formula & symmetry & method & remark & mixing energy relative to Cr$_3$Si and Mo$_3$Si in the Pm-3n structure [meV/atom] \\
\hline
Cr$_3$Mo$_3$Si$_2$ & R32, rhombohedral & r²SCAN & doubtful: it includes the strain energy of another functional's geometry & 51.25 \\